Computed values

At the r2SCAN level, monoclinic WSc2C2 [C2/c, No. 15] shows an intensity reflection coefficient at 450 nm of 36 %, an intensity reflection coefficient at 550 nm of 34 %, an intensity reflection coefficient at 633 nm of 44 % and an intensity reflection coefficient at 650 nm of 45 %.